First-principles data

| crystal | symmetry | method | result |
|---|---|---|---|
| hexagonal HoHg2 | P6/mmm, no. 191 | r2SCAN | resistivity × MFP, worst axis 16.6 ×10⁻¹⁶ Ω m²; transport spin polarization P_t 9 % |
| orthorhombic Mg3MnN4 | Pmn21, no. 31 | r2SCAN with spin–orbit coupling | manganese orbital moment m_orb for S ∥ c -0.012 μ_B; Mn orbital moment for magnetization along the b axis -0.010 μ_B |